PBE0-D3(BJ) gives the gas-phase reaction Ti(NiPr2)(OMe)3 → TiH(OMe)3 + iPrN=CMe2 (remark: not checked against measurements) a single-step enthalpy barrier at 298 K of 176.1 kJ/mol and an entropy of activation at 298 K and 1 bar (one step) of -24 J/(mol K).
ωB97M-V//ωB97X-D3(BJ) predicts that the gas-phase dissociation GaHEt2 → GaEt2 + H (remark: not checked against measurements) has a dissociation energy at 0 K of 3.40 eV.
PBEsol on HSE06 geometries predicts that Vac(O) in C-type Y2O3 (charge +1, spin 1/2, about C1 symmetry, nucleus: O with 4 Y at 2.24 to 2.34 Å, 2.31 Å from the atom with the most spin) has a ¹⁷O hyperfine coupling (Axx + Ayy + Azz)/3 of -6.91 MHz, an anisotropic ¹⁷O hyperfine coupling constant b (A∥ = a + 2b) of -1.36 MHz, an eQV_zz/h at the ¹⁷O nucleus of -0.95 MHz and a Voronoi spin population of the atom of 0.030 electrons.
optB88-vdW//rev-vdW-DF2 predicts that the surface reaction Al(CH3CH(CH2)CH3)2Cl(ads) → Al(CH3CH(CH2)CH3)Cl(ads) + CH3CH(CH2)CH3(ads) on Al3Ti(110) with Al termination (remark: the same calculation in rev-vdW-DF2 missed its lab check; the saddle has no imaginary mode on a rigid slab) has an ETS − EIS, with the adsorbed reactant as initial state of 0.14 eV and an ETS relative to the gas-phase reactant of -1.35 eV.
HSE06-D3(BJ)//r2SCAN+rVV10 with a ωB97M-V cluster correction predicts that the reaction O-TaCl4* + ZnEt2 → O-TaEtCl3* + ZnEtCl (ligand swap with a co-reactant; following O-H* + TaCl5 → O-TaCl4* + HCl; the grafted Ta is bonded to one O and one OH of the surface) on α-cristobalite SiO2(101) with 4.9 single silanols per nm² (1.63 nm² cell) (remark: not checked against measurements; no saddle was found; the barrier from the intact adsorbed state is unknown) has an effective energy barrier including the desorption step (largest climb from any state to any later state) of 0.83 eV.
ωB97X-D3(BJ) gives the transition state of the gas-phase oxidative addition Ir(C2H4)Cp + H2O → IrH(C2H4)Cp(OH) (on the singlet potential energy surface) a magnitude of the imaginary wavenumber of 1251 cm^-1 and a Hirshfeld partial charge summed over the first reactant's atoms of 0.10 e.
rev-vdW-DF2//r2SCAN+rVV10 predicts that NH3 adsorbed on Si(111), with one Cl on each top Si atom (coverage 0.87 per nm², intact) (remark: not checked against measurements) has an Ead (negative values indicate attraction to the surface) of -0.12 eV.
transition-state theory on r2SCAN+rVV10 gives the reaction Si-C + CH3OH → Si-OCH3 + H-C of one molecule with one Si-C bond in hydrogenated amorphous SiCN with 39 atomic percent hydrogen (simulated as Si36N22C28H54) (single typical site: bond length 1.87 Å, Si under attack with 1 N and 3 C neighbors, departing C with 2 H and 2 Si neighbors and angles to the bond of 105°, 113° and 117°) (remark: not checked against measurements; the glass is a bond-switching model; no tunnelling or back reaction) a pre-exponential factor including the ZPE term at 900 °C (log10 of the value in s⁻¹) of 11.0.
PBE0-D3(BJ)//ωB97X-D3(BJ) (ωB97X-V for some structures) predicts that the gas-phase reaction MoOCl4 + SiH(OSiH3)3 → MoH(OSi(OSiH3)3)Cl4 (second reactant: a molecular model of a hydride; surface modeled: silica) (remark: not checked against measurements; a species has a lower, rearranged form) has a ΔH of reaction at 298 K of -44.3 kJ/mol.
DFT (r2SCAN) gives c-Ge (Fd-3m) at a substitutional Sb doping level of 3.4×10²⁰ cm⁻³ (atomic fraction 0.781%) (neutral dopants in a periodic supercell, undoped r2SCAN lattice parameters, without SOC, CBM taken at L) (remark: the same calculation in HSE06 missed its lab check; the band edge that is followed isn't the host's outermost in this method) a theoretical Eg(charged) − Eg(neutral) for the undoped host with as many extra electrons in jellium of -0.003 eV.
rev-vdW-DF2 gives the reaction AlH(N(CH3)2)* → Al(N(CH3)2)* + H* on Al/Rh-terminated RhAl(110) (remark: this method puts whole depositions too far uphill) a reaction energy at infinite separation of the adsorbed species of -0.10 eV.
PBEsol ΔSCF on r2SCAN+rVV10 geometries gives an N atom (in C8H25MoN4; bonded to 2 C and Mo; accepting an H bond from O) of reacted Mo(NMe2)4 (turned into C8H25MoN4 (with H from the slab, on O)) on amorphous Al2O3 bearing 7.2 OH groups per square nanometer (0.90 nm⁻² coverage) (remark: its lab check passed, but had no case like this; one small patch, and a learned potential made the glass; the surface is metastable, as it has a lower form; other products may be lower) a binding energy Eb of the nitrogen 1s level with respect to the vacuum level of the surface without adsorbates (calibrated to one measured line) of 403.62 eV.